Calculated properties

gas-phase protolysis WH2Cp2 + H2O2 → WH(OOH)Cp2 + H2; ωB97X-D3(BJ); d(W–O) of the new bond in the first product 2.02 Å; Mayer's bond order for the new tungsten-oxygen bond in the first-listed product 0.89; partial atomic charge (Hirshfeld) on W in product 1 0.31 e; length of the hydrogen–hydrogen bond formed in the second reaction product 0.76 Å; H–H Mayer bond order (newly formed bond, second product) 1.00
transition state for acid hydrolysis of the W-O bond of WO2(OH)-OWO2OH (a WO3 cluster model) by H3O⁺ in water, no further explicit waters, etchant at 1 mol/L, hydrolysis; at this point: W-O breaks; B3LYP-D4/C-PCM; W–O(leaving group) distance 3.012 Å; imag. freq. (abs. value) 82 cm-1